Compound, System, Functional, Remark, Result
CHCHO* dissociation to C2H2* + O* at the (100) surface of rhodium, -, rev-vdW-DF2, not checked against measurements, reaction energy (each species adsorbed separately) -0.36 eV
the reaction cyclo[C(CHO)CHCHCHCH]* + O* → cyclo[C(CO)CHCHCHCH]* + OH* on Ir(100), -, RPBE//rev-vdW-DF2, not checked against measurements, reaction energy (each species adsorbed separately) -0.44 eV
Ge(100)-2×1 with the dangling bond of every dimer atom saturated by one H, "etch step (*Ge)2(*GeH)GeH + F2(g) → (*Ge)(*GeH)GeHF + *GeF (F2 breaking the Ge-Ge back bond), 1.28 nm² supercell", RPBE//r2SCAN+rVV10, not checked against measurements, reaction energy (from the separated reactants to the product) -4.84 eV
breakdown of Si(CH3)3 already adsorbed on platinum (111) into Si(CH3)2* and CH3*, -, RPBE//rev-vdW-DF2, not checked against measurements, reaction energy (each species adsorbed separately) -0.48 eV
"SiIOCH(CH3)2* → SiOCH(CH3)2* + I* on C49 TiSi2(021) (Si-terminated, a < c < b setting)", -, rev-vdW-DF2, not checked against measurements, reaction energy (each species adsorbed separately) -0.76 eV
dissociation of adsorbed CH3NH into adsorbed CH2NH and H on the Al/Ru-terminated RuAl(110) surface, -, rev-vdW-DF2, not checked against measurements, reaction energy (each species adsorbed separately) -0.44 eV
dissociation of adsorbed CH2NH to adsorbed CH2 and NH on Si-terminated HfSi(210) (lattice constants b < c < a), -, r2SCAN+rVV10//rev-vdW-DF2, not checked against measurements, reaction energy (each species adsorbed separately) -1.19 eV